When triclinic PbFe2O4 in P1 (transition: Curie) is calculated with HSE06 fit to orders, the mean-field Curie temperature by the fit to orders in HSE06 is 1205 K, the Curie-Weiss temperature by the fit to orders in HSE06 is -1241 K and the magnon bandwidth by the fit to orders in HSE06 is 126 meV. When CrTiO4 in Cc (transition: Curie) is calculated with HSE06 fit to orders, the mean-field Curie temperature by the fit to orders in HSE06 is 160 K, the Curie-Weiss temperature by the fit to orders in HSE06 is 160 K, the magnon bandwidth by the fit to orders in HSE06 is 76 meV and the spin-wave stiffness by the fit to orders in HSE06 is 79 meV Å².